silver aluminum sulfide (space group No. 156), As_Ag center, 1 in 9 | r2SCAN meta-GGA | lattice constant a 3.525 Å | lattice constant c 6.953 Å | mean distance from the doped site to its 4 nearest neighbours 2.824 Å | change in volume per atom 1.963 %